compound & space group & system & method & result \\
\hline
SrP2PtO6 & R-3m, rhombohedral & - & GGA-PBEsol & lowest q = 0 optical phonon frequency ν_opt (minus sign if imaginary) 24.47 cm^-1; reflectance (589 nm) 16.29 %; n at 589 nm 2.318; optical extinction coefficient at a wavelength of 589 nm 0.258; n at 193 nm 1.945; optical extinction coefficient at a wavelength of 193 nm 0.886 \\
Sn7Co2Ca & I4/mmm, tetragonal & - & MACE-MPA-0 (machine-learned potential) & lowest q = 0 optical phonon frequency ν_opt (minus sign if imaginary) 38.98 cm^-1 \\
Sn3La6N2 & I4/mmm, tetragonal & - & MACE-MPA-0 (machine-learned potential) & lowest q = 0 optical phonon frequency ν_opt (minus sign if imaginary) 29.72 cm^-1 \\
Hg2Ba2AsSbF2 & P4mm, tetragonal & - & PET-MAD-S 1.6 (machine-learned potential) & lowest q = 0 optical phonon frequency ν_opt (minus sign if imaginary) 32.26 cm^-1 \\
AlFe2Ta & P4/mmm, tetragonal & at the lattice parameters of VFe2Al & r²SCAN & lowest q = 0 optical phonon frequency ν_opt (minus sign if imaginary) 189.1 cm^-1 \\
C12H14N4O6Zn & P-1, triclinic & under 1 GPa & PET-OMAD-S+D3(BJ) (machine-learned potential) & lowest q = 0 optical phonon frequency ν_opt (minus sign if imaginary) 34.55 cm^-1 \\
hexagonal close-packed Lu & - & -0.75% uniaxial deformation along [11-20] & vdW-DF2 & lowest q = 0 optical phonon frequency ν_opt (minus sign if imaginary) 66.53 cm^-1 \\
PoBiBr & P3m1, trigonal & - & rev-vdW-DF2 & lowest q = 0 optical phonon frequency ν_opt (minus sign if imaginary) 66.47 cm^-1; onset energy of strong light absorption (abs. coeff. 10/μm) 1.560 eV; reflectance (589 nm) 49.11 %; n at 589 nm 5.018; optical extinction coefficient at a wavelength of 589 nm 1.796; n at 193 nm 0.722 \\
Co7Fe & P-6m2, hexagonal & - & MEAM (force field) & lowest q = 0 optical phonon frequency ν_opt (minus sign if imaginary) 125.6 cm^-1 \\
Cu3RuNb2 & P63/mmc, hexagonal & - & GGA-PBEsol & lowest q = 0 optical phonon frequency ν_opt (minus sign if imaginary) 79.83 cm^-1 \\
B2Al5As4Bi3 & R3m & - & PET-OMat-S (machine-learned potential) & lowest q = 0 optical phonon frequency ν_opt (minus sign if imaginary) 26.18 cm^-1 \\
Co5Ge & P-3m1, trigonal & - & MACE-MPA-0 (machine-learned potential) & lowest q = 0 optical phonon frequency ν_opt (minus sign if imaginary) 65.65 cm^-1 \\